First-principles data

At the rev-vdW-DF2 level, the reaction Hdmap* → dmap* + H* on Ni/Si-terminated NiSi(010) (axes b < a < c) (Hdmap: 1-dimethylamino-2-propanol, dmap: 1-dimethylamino-2-propoxide) (remark: this method missed its lab check) shows an activation barrier from the adsorbed reactant of 0.07 eV and an energy of the transition state relative to the gas-phase reactant of -1.28 eV.